DFT results

Na3Fe2PdO6 in C2/m; r2SCAN+U shifted to the HSE06 gap; refractive index at 589 nm normal to the ab plane: 2.03; n_a(589 nm): 2.37; n_b(589 nm): 2.41
rhombohedral Rb3Bi3SnS8 (rubidium bismuth tin sulfide) in R-3m, rhombohedral; r2SCAN+rVV10 shifted to the HSE06 gap; n(E ⊥ c) at 589 nm: 2.92; refractive index n in the crystallographic c direction at λ = 589 nm: 2.56
trigonal GaSiAsTe in P3m1, trigonal; r2SCAN+rVV10 shifted to the HSE06 gap; n(E ⊥ c) at 589 nm: 3.69; refractive index n in the crystallographic c direction at λ = 589 nm: 3.61
triclinic Ag5CdCl12 (silver cadmium chloride) in P-1, triclinic; r2SCAN+rVV10 shifted to the HSE06 gap; index of refraction at 589 nm along a principal axis tilted 24° from b: 2.09; refractive index n at 35° from [100] (λ = 589 nm): 2.35; refractive index n for 589 nm light polarised at 17° to the c axis: 2.79
triclinic C16H10N4O4 in P-1, triclinic; r2SCAN+rVV10 shifted to the HSE06 gap; refractive index n at 11° from [100] (λ = 589 nm): 1.61; refractive index n for 589 nm light polarised at 33° to the c axis: 1.84; index of refraction at 589 nm along a principal axis tilted 54° from b: 2.01
orthorhombic C12H12N2O2S2Zn in Fdd2, orthorhombic; r2SCAN+rVV10 shifted to the HSE06 gap; n_a(589 nm): 1.85; n_b(589 nm): 2.27; refractive index n in the crystallographic c direction at λ = 589 nm: 1.99
monoclinic selenium in C2/c, monoclinic; r2SCAN+rVV10 shifted to the HSE06 gap; refractive index n for 589 nm light polarised at 25° to the c axis: 2.73; n_b(589 nm): 3.33; refractive index n at 45° from [100] (λ = 589 nm): 3.94 [experiment: Se (P3121): refractive index 3 (at 589 nm, in the basal plane, uniaxial form)]
trigonal CsPtIO6 in P312, trigonal; r2SCAN shifted to the HSE06 gap; n(E ⊥ c) at 589 nm: 2.07; refractive index n in the crystallographic c direction at λ = 589 nm: 1.85
triclinic BiMgMnO6 (bismuth magnesium manganese oxide) in P-1, triclinic; r2SCAN shifted to the HSE06 gap; index of refraction at 589 nm almost perpendicular to the ab-plane: 2.38; refractive index n at 25° from [100] (λ = 589 nm): 2.26; index of refraction at 589 nm along a principal axis tilted 26° from b: 2.71
monoclinic CeEr3S6 (cerium erbium sulfide) in P21/m, monoclinic; r2SCAN shifted to the HSE06 gap; index of refraction at 589 nm along a principal axis tilted 42° from b: 2.42; refractive index n at 39° from [100] (λ = 589 nm): 2.49; refractive index n for 589 nm light polarised at 34° to the c axis: 2.51
AcTiO3Cl in C2/m; r2SCAN shifted to the HSE06 gap; n_b(589 nm): 1.99; refractive index n for 589 nm light polarised at 52° to the c axis: 2.01; refractive index n at 36° from [100] (λ = 589 nm): 2.05
rhombohedral SrBi2HfO6 (strontium bismuth hafnium oxide) in R3, rhombohedral; r2SCAN shifted to the HSE06 gap; n(E ⊥ c) at 589 nm: 2.31; refractive index n in the crystallographic c direction at λ = 589 nm: 2.26
osarsite (OsAsS) in P21/c, monoclinic; r2SCAN shifted to the HSE06 gap; refractive index n at 7° from [100] (λ = 589 nm): 4.17; index of refraction at 589 nm almost perpendicular to the ab-plane: 4.46; n_b(589 nm): 4.88
KSrBe2(BO3)2F in P63/m; r2SCAN shifted to the HSE06 gap; n(E ⊥ c) at 589 nm: 1.60; refractive index n in the crystallographic c direction at λ = 589 nm: 1.56
orthorhombic Rb2Pt3USe6 (rubidium platinum uranium selenide) in Fmmm, orthorhombic; r2SCAN+rVV10 shifted to the HSE06 gap; n_a(589 nm): 2.86; n_b(589 nm): 2.65; refractive index n in the crystallographic c direction at λ = 589 nm: 2.86
orthorhombic KNb3O6(SeO3)2 in Pbcm, orthorhombic; r2SCAN shifted to the HSE06 gap; n_a(589 nm): 2.12; n_b(589 nm): 2.04; refractive index n in the crystallographic c direction at λ = 589 nm: 2.15